Q: What does harmonic transition-state theory on r²SCAN+rVV10//rev-vdW-DF2 give for the reaction MoCp(CO)2(NO)* + O* → Mo(cyclo[CCHCHCHCH])(CO)2(NO)* + OH* on Mo(110) (remark: the same calculation in rev-vdW-DF2 missed its lab check on barriers; a much lower path may exist; further bonds break past the saddle)?
A: The base-10 logarithm of the per-site forward rate constant in s⁻¹ at 200 °C and unit coverages is -14.1, the base-10 logarithm of the per-site forward rate constant in s⁻¹ at 300 °C and unit coverages is -9.2 and the base-10 logarithm of the per-site forward rate constant in s⁻¹ at 400 °C and unit coverages is -5.8.

Task: estimate the harmonic transition-state theory on r²SCAN+rVV10//rev-vdW-DF2 result for the reaction Ir(MeCp)(chd)* → Ir(cyclo[C(CH2)CHCHCHCH])(chd)* + H* on Ir(111) (chd: 1,3-cyclohexadiene) (remark: the same calculation in rev-vdW-DF2 missed its lab check on barriers).
Answer: log10 of the forward rate constant in s⁻¹ at 200 °C 7.5, log10 of the forward rate constant in s⁻¹ at 300 °C 8.6, log10 of the forward rate constant in s⁻¹ at 400 °C 9.3, log10 of the reverse rate coefficient in s⁻¹ per surface site at 300 °C, for unit coverages of the reacting species -18.0 and log10 of the reactive sticking coefficient at 300 °C 0.0